Calculated properties

* Sc2NiCuC (space group P4/mmm): r²SCAN states at the Fermi level per eV per atom of its element (Sc 3d) 0.67, states at the Fermi level per eV per atom of its element (Ni 3d) 0.72, states at the Fermi level per eV per atom of its element (Cu 3d) 0.054, states at the Fermi level per eV per atom of its element (C 2p) 0.30